{"formula": "V3Pd6Zn2Cd intermetallic", "sg": "Cmmm, no. 65", "xc": "DFT (PBEsol)", "N(E) within ~0.4 eV of E_F [states/eV per atom]": 0.686, "G_Hill [GPa]": 79.13, "polycrystalline Young's modulus (Hill) [GPa]": 207.4, "maximum zone-centre vibrational frequency of the computational cell [1/cm]": 277.1, "formation energy referenced to the P4/mmm phases of VPd2Zn and VPd2Cd [meV atom⁻¹]": 13.66, "ν_VRH": 0.310}
{"formula": "Ga3NPSb", "sg": "P3m1", "xc": "HSE06 hybrid DFT", "remark": "without LO-TO splitting", "highest Γ-point phonon frequency [1/cm]": 588}